Simulation summary

r2SCAN run on Rh₅GaAl₂ (#55) finished: colour CIELAB (L*) = 82, colour CIELAB (a*) = -1, colour CIELAB (b*) = 0.00, colour CIELAB (C*) = 1